According to DD-RSH-CAM, F(i) in tetragonal hafnium oxide has a F–Hf nearest-neighbour bond length for charge +4 of 2.02 Å, a F–Hf nearest-neighbour bond length for charge +3 of 2.02 Å, a F–Hf nearest-neighbour bond length for charge +1 of 2.10 Å and a F–O nearest-neighbour bond length for charge -1 of 2.36 Å.